First-principles data

ωB97X-D3(BJ) predicts that the gas-phase oxidative-addition TS for Rh(CH2CHCH2)(CO) + SiH2Cl2 → Rh(CH2CHCH2)(SiH2Cl)Cl(CO) (via the spin-singlet route) has a Si-Cl distance (breaking bond) of 2.19 Å, a Si-Cl Mayer bond order (breaking bond) of 0.82, a Rh-Si distance (forming bond) of 2.38 Å, a Rh-Si Mayer bond order (forming bond) of 0.60, a Rh-Cl distance (forming bond) of 2.41 Å and a Rh-Cl Mayer bond order (forming bond) of 0.47.
r2SCAN gives the defect pair of silicon and off-center chlorine, each replacing one ruthenium atom, in Ru [#194] (96-atom host supercell) a Si-Cl distance (in the most stable configuration found) of 3.16 Å.
ωB97X-D3(BJ) gives the initial complex of MoH3Cl with SiH4 on the gas-phase ligand-exchange pathway to MoH4 + SiH3Cl (on the triplet surface) a Si-Cl distance (bond that the reaction forms) of 4.87 Å and a Si-Cl Mayer bond order (bond that the reaction forms) of 0.03.
ωB97X-D3(BJ) predicts that the product complex of the gas-phase reaction MoOCl4 + Si(OH)3(Si(OH)3) → MoO(Si(OH)3)Cl3 + SiCl(OH)3 (singlet; second reactant: a molecular model of an oxygen vacancy, which is an Si-Si bond; surface modeled: silica) has a Si-Cl distance (bond that the reaction forms) of 2.04 Å and a Si-Cl Mayer bond order (bond that the reaction forms) of 1.18.
ωB97X-D3(BJ) predicts that the transition state of the gas-phase addition Mo((CH3)3CN)2Cl2 + SiH2Cl2 → Mo(SiH2ClNC(CH3)3)((CH3)3CN)Cl3 (via the spin-singlet route) has a Si-Cl distance (breaking bond) of 2.29 Å, a Si-Cl Mayer bond order (breaking bond) of 0.78, a Mo-Cl distance (forming bond) of 3.42 Å, a Mo-Cl Mayer bond order (forming bond) of 0.20, a Si-N distance (forming bond) of 1.84 Å and a Si-N Mayer bond order (forming bond) of 0.76.
ωB97X-D3(BJ) gives the reactant complex of the gas-phase ligand exchange CoCl2 + SiH(CH3)3 → CoHCl + SiCl(CH3)3 (quartet) a Si-Cl distance (bond that the reaction forms) of 3.80 Å and a Si-Cl Mayer bond order (bond that the reaction forms) of 0.00.
ωB97X-D3(BJ) gives the gas-phase protonolysis TS for SiCl4 + HBr → SiBrCl3 + HCl (via the spin-singlet route) a Si-Cl distance (breaking bond) of 2.33 Å, a Si-Cl Mayer bond order (breaking bond) of 0.69, a H-Br distance (breaking bond) of 1.85 Å, a H-Br Mayer bond order (breaking bond) of 0.30, a Si-Br distance (forming bond) of 2.50 Å and a Si-Br Mayer bond order (forming bond) of 0.74.